Relaxed structures from a DFT study of Ga on Si's site at the Si core of the Lomer edge dislocation in SiC (F-43m)

They can include metastable forms and reference structures, such as a clean host or a free molecule. Learned potentials proposed many of the starting structures, and made any amorphous part.

The defect in the dipole's cell (C280GaSi279, charge -1), relaxed in r2SCAN:
560
Lattice="15.3561 -15.482 -1.5404 15.3562 15.482 1.5401 0 0 12.3218" pbc="T T T"
Si 15.314 -13.822 0
C 13.916 -12.655 0
C 16.967 -12.725 0
Si 15.746 -9.397 0
Si 18.826 -9.442 0
Si 12.737 -9.32 0
Si 9.728 -9.203 0
C 20.431 -8.351 0
C 14.277 -8.265 0
C 17.313 -8.303 0
C 8.187 -8.193 0
C 11.273 -8.209 0
Si 6.655 -5.167 0.015
Si 9.72 -5.167 0.015
Si 12.728 -5.069 0
Si 15.729 -4.989 0
Si 18.819 -4.948 0
Si 21.965 -4.879 0
Si 25.122 -4.879 0
C 5.181 -4.058 0
C 11.194 -4.058 0
C 14.165 -3.908 0
C 17.215 -3.861 0
C 20.339 -3.791 0
C 26.748 -3.791 0
C 23.544 -3.692 0
Si 7.035 -1.034 -0.011
Si 9.34 -1.034 -0.012
Si 4.18 -0.679 -0.004
Si 12.194 -0.679 -0.004
Si 1.126 -0.584 -0.001
Si 15.248 -0.585 -0.001
Si 18.354 -0.516 0
Si 28.733 -0.516 0
Si 21.55 -0.364 0
Si 25.538 -0.364 0
C 8.187 -4.243 0.098
C 15.068 -14.908 1.54
Si 14.074 -11.566 1.54
Si 17.123 -11.632 1.54
C 18.758 -10.558 1.541
C 15.664 -10.49 1.54
C 12.679 -10.377 1.54
Si 8.187 -7.181 1.544
Si 11.276 -7.194 1.546
Si 14.285 -7.195 1.54
Si 17.323 -7.192 1.54
Si 20.434 -7.203 1.54
Si 23.543 -7.207 1.54
C 12.779 -6.12 1.541
C 15.788 -6.082 1.541
C 18.867 -6.074 1.54
C 21.988 -6.034 1.54
Si 5.258 -3.015 1.537
Si 11.116 -3.015 1.537
Si 14.035 -2.822 1.539
Si 17.093 -2.759 1.54
Si 20.254 -2.666 1.54
Si 26.833 -2.666 1.54
Si 23.544 -2.537 1.54
C 6.774 -2.043 1.54
C 9.6 -2.044 1.54
C 3.931 -1.758 1.54
C 12.444 -1.758 1.54
C 15.463 -1.672 1.54
C 18.558 -1.613 1.54
C 28.529 -1.612 1.54
C 21.771 -1.48 1.54
C 25.317 -1.481 1.54
Si 6.229 1.439 1.541
Si 10.146 1.439 1.541
Si 3.048 1.597 1.54
Si 13.327 1.597 1.54
Si 16.416 1.66 1.54
Si 19.438 1.758 1.54
Si 27.649 1.758 1.54
Si 22.255 2.086 1.54
Si 24.832 2.086 1.54
C 8.187 2.416 1.542
C 4.775 2.662 1.544
C 11.6 2.662 1.544
C 14.763 2.757 1.541
C 17.815 2.827 1.54
C 20.701 3.047 1.54
C 26.387 3.047 1.54
C 23.544 3.321 1.54
Si 6.621 5.945 1.54
Si 9.754 5.945 1.54
Si 12.905 6.04 1.541
Si 15.985 6.085 1.54
Si 18.994 6.162 1.54
Si 22.003 6.279 1.54
C 8.187 7.112 1.54
C 11.3 7.13 1.54
C 14.418 7.178 1.541
C 17.454 7.217 1.54
C 20.458 7.272 1.54
Si 19.003 10.413 1.54
Si 12.912 10.534 1.54
Si 16.002 10.493 1.541
C 14.516 11.621 1.541
C 17.565 11.574 1.541
C 6.628 -6.195 1.553
C 9.747 -6.195 1.553
Si 8.187 -3.183 1.552
Si 15.315 -13.822 3.08
C 13.917 -12.655 3.08
C 16.969 -12.726 3.08
Si 15.747 -9.397 3.081
Si 18.826 -9.44 3.081
Si 12.74 -9.324 3.082
Si 9.73 -9.209 3.081
C 20.431 -8.351 3.081
C 14.277 -8.266 3.081
C 17.313 -8.303 3.081
C 8.187 -8.201 3.082
C 11.276 -8.217 3.084
Si 6.651 -5.165 3.082
Si 9.724 -5.165 3.082
Si 12.73 -5.071 3.08
Si 15.728 -4.988 3.08
Si 18.818 -4.948 3.081
Si 21.965 -4.879 3.081
Si 25.122 -4.879 3.081
C 8.187 -4.178 3.096
C 5.18 -4.058 3.081
C 11.195 -4.058 3.081
C 14.163 -3.906 3.081
C 17.213 -3.86 3.081
C 20.338 -3.79 3.081
C 26.749 -3.791 3.081
C 23.544 -3.692 3.081
Si 7.038 -1.038 3.077
Si 9.337 -1.038 3.077
Si 4.18 -0.678 3.079
Si 12.194 -0.678 3.079
Si 1.128 -0.584 3.08
Si 15.246 -0.584 3.08
Si 18.353 -0.516 3.08
Si 28.735 -0.516 3.08
Si 21.549 -0.364 3.08
Si 25.538 -0.364 3.08
C 5.896 0.381 3.082
C 10.479 0.381 3.082
C 2.799 0.514 3.081
C 13.576 0.515 3.08
C 16.663 0.574 3.08
C 19.76 0.671 3.08
C 27.327 0.671 3.08
C 22.725 1.067 3.08
C 24.362 1.067 3.08
Si 8.187 3.578 3.081
Si 4.905 3.764 3.082
Si 11.47 3.763 3.082
Si 14.608 3.85 3.081
Si 17.657 3.916 3.08
Si 20.609 4.1 3.08
Si 26.478 4.1 3.08
Si 23.544 4.289 3.08
C 6.595 4.786 3.081
C 9.78 4.786 3.081
C 12.973 4.924 3.082
C 16.067 4.992 3.081
C 19.052 5.105 3.08
C 22.013 5.268 3.08
C 25.075 5.268 3.08
Si 11.297 8.279 3.081
Si 14.408 8.29 3.081
Si 17.445 8.287 3.081
Si 20.455 8.288 3.086
C 9.743 9.448 3.081
C 12.864 9.408 3.081
C 15.943 9.399 3.081
C 18.952 9.362 3.081
Si 14.638 12.723 3.08
Si 17.695 12.66 3.079
C 16.268 13.81 3.08
C 15.068 -14.908 4.621
Si 14.076 -11.568 4.621
Si 17.123 -11.633 4.621
C 18.758 -10.558 4.62
C 15.665 -10.491 4.621
C 12.681 -10.381 4.621
Si 8.187 -7.186 4.621
Si 11.273 -7.191 4.621
Si 14.285 -7.196 4.621
Si 17.323 -7.192 4.621
Si 20.433 -7.203 4.621
Si 23.543 -7.207 4.621
C 6.638 -6.183 4.621
C 9.737 -6.183 4.621
C 12.777 -6.119 4.621
C 15.786 -6.082 4.621
C 18.866 -6.074 4.621
C 21.988 -6.034 4.621
Si 8.187 -3.174 4.621
Si 5.255 -3.016 4.621
Si 11.12 -3.016 4.621
Si 14.036 -2.822 4.621
Si 17.093 -2.759 4.621
Si 20.254 -2.666 4.621
Si 26.833 -2.666 4.621
Si 23.544 -2.536 4.621
C 6.772 -2.043 4.621
C 9.603 -2.043 4.621
C 3.93 -1.758 4.621
C 12.444 -1.758 4.621
C 15.463 -1.671 4.621
C 18.558 -1.612 4.621
C 28.53 -1.612 4.621
C 21.77 -1.48 4.621
C 25.317 -1.48 4.621
Si 6.232 1.435 4.621
Si 10.142 1.434 4.621
Si 3.049 1.597 4.621
Si 13.326 1.596 4.621
Si 16.416 1.66 4.62
Si 19.438 1.757 4.62
Si 27.65 1.757 4.62
Si 22.255 2.085 4.62
Si 24.833 2.085 4.62
C 8.187 2.413 4.621
C 4.778 2.658 4.621
C 11.597 2.658 4.621
C 14.762 2.756 4.621
C 17.814 2.826 4.62
C 20.7 3.046 4.62
C 26.387 3.046 4.62
C 23.544 3.321 4.62
Si 6.621 5.946 4.621
Si 9.754 5.946 4.621
Si 12.905 6.041 4.621
Si 15.984 6.085 4.621
Si 18.991 6.158 4.623
Si 22.001 6.273 4.622
C 8.187 7.113 4.621
C 11.3 7.131 4.621
C 14.418 7.179 4.621
C 17.453 7.216 4.621
C 20.454 7.265 4.625
Si 19.001 10.411 4.62
Si 12.913 10.534 4.621
Si 16.003 10.494 4.621
C 14.517 11.622 4.621
C 17.568 11.575 4.621
C 8.187 -4.178 6.146
Si 15.315 -13.822 6.162
C 13.917 -12.655 6.162
C 16.968 -12.725 6.161
Si 15.747 -9.397 6.161
Si 18.826 -9.442 6.161
Si 12.74 -9.324 6.159
Si 9.73 -9.209 6.16
C 20.431 -8.351 6.161
C 14.278 -8.266 6.161
C 17.313 -8.304 6.161
C 8.187 -8.201 6.16
C 11.277 -8.217 6.157
Si 6.651 -5.165 6.16
Si 9.724 -5.165 6.16
Si 12.73 -5.071 6.162
Si 15.728 -4.988 6.161
Si 18.818 -4.948 6.161
Si 21.965 -4.879 6.161
Si 25.122 -4.879 6.161
C 5.18 -4.058 6.161
C 11.195 -4.058 6.161
C 14.163 -3.906 6.161
C 17.213 -3.86 6.161
C 20.338 -3.79 6.161
C 26.749 -3.791 6.161
C 23.544 -3.692 6.161
Si 7.038 -1.038 6.165
Si 9.337 -1.038 6.165
Si 4.18 -0.678 6.163
Si 12.194 -0.678 6.162
Si 1.128 -0.584 6.162
Si 15.246 -0.584 6.162
Si 18.353 -0.516 6.161
Si 28.735 -0.516 6.161
Si 21.549 -0.364 6.161
Si 25.538 -0.364 6.161
C 5.896 0.381 6.16
C 10.479 0.381 6.16
C 2.799 0.514 6.161
C 13.576 0.515 6.161
C 16.663 0.574 6.161
C 19.76 0.671 6.161
C 27.327 0.671 6.161
C 22.725 1.068 6.161
C 24.362 1.067 6.161
Si 8.187 3.578 6.161
Si 4.905 3.764 6.16
Si 11.47 3.763 6.16
Si 14.608 3.849 6.161
Si 17.655 3.914 6.161
Si 20.608 4.098 6.161
Si 26.479 4.098 6.161
Si 23.544 4.287 6.161
C 6.595 4.786 6.16
C 9.78 4.786 6.16
C 12.972 4.924 6.16
C 16.066 4.991 6.161
C 19.05 5.101 6.161
C 22.012 5.265 6.161
C 25.075 5.265 6.161
Si 11.297 8.279 6.161
Si 14.408 8.29 6.161
Si 17.446 8.286 6.161
Si 20.458 8.291 6.161
C 9.743 9.448 6.161
C 12.865 9.408 6.161
C 15.944 9.4 6.161
C 18.954 9.363 6.161
Si 14.638 12.723 6.161
Si 17.695 12.66 6.161
C 16.268 13.811 6.161
C 15.066 -14.908 7.701
Si 14.074 -11.566 7.702
Si 17.123 -11.633 7.701
C 18.758 -10.559 7.701
C 15.664 -10.49 7.701
C 12.679 -10.377 7.702
Si 8.187 -7.181 7.698
Si 11.276 -7.194 7.696
Si 14.285 -7.195 7.701
Si 17.323 -7.192 7.701
Si 20.434 -7.203 7.701
Si 23.543 -7.208 7.701
C 6.628 -6.195 7.689
C 9.747 -6.195 7.689
C 12.779 -6.12 7.701
C 15.788 -6.083 7.701
C 18.867 -6.074 7.701
C 21.988 -6.035 7.701
Si 8.187 -3.182 7.69
Si 5.258 -3.015 7.705
Si 11.116 -3.015 7.705
Si 14.035 -2.822 7.703
Si 17.093 -2.759 7.702
Si 20.254 -2.666 7.701
Si 26.833 -2.666 7.701
Si 23.544 -2.537 7.701
C 6.774 -2.043 7.702
C 9.6 -2.043 7.702
C 3.931 -1.758 7.702
C 12.444 -1.758 7.702
C 15.463 -1.671 7.701
C 18.558 -1.612 7.701
C 28.529 -1.612 7.701
C 21.77 -1.48 7.701
C 25.317 -1.48 7.701
Si 6.229 1.439 7.701
Si 10.145 1.439 7.7
Si 3.048 1.597 7.702
Si 13.327 1.597 7.702
Si 16.416 1.66 7.702
Si 19.438 1.757 7.702
Si 27.649 1.757 7.702
Si 22.255 2.085 7.702
Si 24.833 2.085 7.702
C 8.187 2.416 7.699
C 4.775 2.662 7.698
C 11.599 2.662 7.698
C 14.763 2.757 7.701
C 17.814 2.827 7.702
C 20.7 3.046 7.702
C 26.387 3.046 7.702
C 23.544 3.321 7.702
Si 6.621 5.945 7.701
Si 9.754 5.945 7.702
Si 12.904 6.04 7.701
Si 15.984 6.084 7.701
Si 18.991 6.157 7.7
Si 22.001 6.273 7.7
C 8.187 7.112 7.701
C 11.3 7.13 7.701
C 14.418 7.178 7.701
C 17.453 7.216 7.701
C 20.454 7.265 7.698
Si 19.001 10.411 7.702
Si 12.913 10.534 7.702
Si 16.003 10.494 7.702
C 14.517 11.622 7.701
C 17.568 11.575 7.701
C 8.187 -4.242 9.144
Si 15.314 -13.822 9.242
C 13.916 -12.655 9.242
C 16.967 -12.725 9.242
Si 15.746 -9.397 9.242
Si 18.826 -9.442 9.241
Si 12.737 -9.32 9.242
Si 9.728 -9.203 9.242
C 20.431 -8.352 9.241
C 14.277 -8.265 9.242
C 17.313 -8.304 9.241
C 8.187 -8.193 9.242
C 11.273 -8.209 9.242
Si 6.655 -5.167 9.227
Si 9.72 -5.167 9.227
Si 12.728 -5.069 9.242
Si 15.729 -4.989 9.241
Si 18.819 -4.948 9.241
Si 21.965 -4.879 9.241
Si 25.122 -4.879 9.241
C 5.181 -4.058 9.242
C 11.194 -4.058 9.241
C 14.165 -3.908 9.241
C 17.215 -3.861 9.241
C 20.339 -3.791 9.241
C 26.748 -3.791 9.241
C 23.544 -3.692 9.241
Si 4.18 -0.679 9.246
Si 12.194 -0.679 9.246
Si 1.127 -0.584 9.243
Si 15.248 -0.585 9.243
Si 18.354 -0.516 9.242
Si 28.733 -0.516 9.242
Si 21.55 -0.364 9.242
Si 25.538 -0.364 9.242
C 5.893 0.391 9.232
C 10.482 0.391 9.232
C 2.797 0.514 9.241
C 13.578 0.514 9.241
C 16.664 0.574 9.242
C 19.761 0.671 9.242
C 27.326 0.671 9.242
C 22.725 1.068 9.242
C 24.362 1.067 9.242
Si 8.187 3.576 9.242
Si 4.905 3.761 9.241
Si 11.47 3.761 9.241
Si 14.608 3.849 9.242
Si 17.657 3.916 9.242
Si 20.609 4.1 9.242
Si 26.478 4.1 9.242
Si 23.544 4.289 9.242
C 6.595 4.785 9.241
C 9.78 4.785 9.241
C 12.973 4.923 9.241
C 16.067 4.992 9.242
C 19.052 5.105 9.242
C 22.013 5.268 9.242
C 25.075 5.268 9.242
Si 11.297 8.278 9.242
Si 14.408 8.29 9.241
Si 17.445 8.286 9.241
Si 20.455 8.288 9.236
C 9.743 9.447 9.241
C 12.864 9.407 9.242
C 15.943 9.399 9.241
C 18.952 9.362 9.241
Si 14.638 12.723 9.242
Si 17.695 12.66 9.243
C 16.268 13.811 9.242
Si 7.035 -1.034 9.254
Si 9.34 -1.034 9.253
C 15.066 -14.908 10.782
Si 14.073 -11.565 10.782
Si 17.122 -11.632 10.782
C 18.758 -10.559 10.782
C 15.664 -10.49 10.782
C 12.678 -10.377 10.782
Si 8.187 -7.173 10.782
Si 11.268 -7.182 10.782
Si 14.284 -7.194 10.782
Si 17.323 -7.192 10.782
Si 20.433 -7.203 10.782
Si 23.543 -7.208 10.782
C 6.64 -6.174 10.782
C 9.735 -6.174 10.782
C 12.778 -6.118 10.782
C 15.787 -6.082 10.782
C 18.866 -6.074 10.782
C 21.988 -6.035 10.782
Ga 8.187 -3.214 10.782
Si 5.256 -3.002 10.782
Si 11.119 -3.003 10.782
Si 14.045 -2.821 10.782
Si 17.097 -2.759 10.782
Si 20.256 -2.666 10.782
Si 26.831 -2.666 10.782
Si 23.544 -2.536 10.782
C 6.707 -1.976 10.782
C 9.667 -1.977 10.782
C 3.905 -1.762 10.782
C 12.469 -1.762 10.782
C 15.474 -1.673 10.782
C 18.562 -1.613 10.782
C 28.525 -1.613 10.782
C 21.772 -1.481 10.782
C 25.316 -1.481 10.782
Si 6.229 1.433 10.782
Si 10.145 1.433 10.782
Si 3.047 1.596 10.782
Si 13.327 1.596 10.782
Si 16.417 1.66 10.782
Si 19.438 1.757 10.782
Si 27.649 1.758 10.782
Si 22.255 2.086 10.782
Si 24.832 2.086 10.782
C 8.187 2.414 10.782
C 4.776 2.659 10.782
C 11.599 2.659 10.782
C 14.764 2.757 10.782
C 17.815 2.827 10.782
C 20.701 3.047 10.782
C 26.386 3.047 10.782
C 23.544 3.321 10.782
Si 6.621 5.945 10.782
Si 9.754 5.945 10.782
Si 12.905 6.04 10.782
Si 15.985 6.085 10.782
Si 18.994 6.162 10.782
Si 22.003 6.278 10.782
C 8.187 7.112 10.782
C 11.3 7.13 10.782
C 14.418 7.178 10.782
C 17.454 7.217 10.782
C 20.458 7.272 10.782
Si 19.003 10.413 10.782
Si 12.912 10.534 10.782
Si 16.002 10.493 10.781
C 14.516 11.621 10.782
C 17.565 11.574 10.781
C 5.893 0.391 12.332
C 10.482 0.391 12.332
C 2.797 0.515 12.323
C 13.578 0.515 12.322
C 16.665 0.574 12.322
C 19.761 0.671 12.322
C 27.326 0.671 12.322
C 22.725 1.068 12.322
C 24.362 1.067 12.322
Si 8.187 3.576 12.322
Si 4.905 3.762 12.322
Si 11.47 3.761 12.322
Si 14.609 3.849 12.322
Si 17.657 3.916 12.322
Si 20.609 4.101 12.322
Si 26.478 4.101 12.322
Si 23.544 4.29 12.322
C 6.595 4.785 12.322
C 9.78 4.785 12.322
C 12.973 4.923 12.322
C 16.067 4.992 12.322
C 19.053 5.105 12.322
C 22.013 5.269 12.322
C 25.074 5.269 12.322
Si 11.297 8.278 12.322
Si 14.408 8.29 12.322
Si 17.447 8.287 12.322
Si 20.463 8.3 12.322
C 9.743 9.447 12.322
C 12.864 9.407 12.322
C 15.943 9.399 12.322
C 18.953 9.364 12.322
Si 14.634 12.723 12.322
Si 17.685 12.661 12.322
C 16.257 13.809 12.322
